First-principles data

[HSE03+SOC] Ca2Pd (P-62m), (10-10) surface, 6.8 Å film (remark: doubtful: this k-mesh is coarse for a metal): CBM depth below vacuum = 2.80 eV
[r2SCAN+D3(BJ)-ATM] trigonal Na2SrO2 (#164), (11-20) face, slab thickness = 11.2 Å: CBM depth below vacuum = 1.32 eV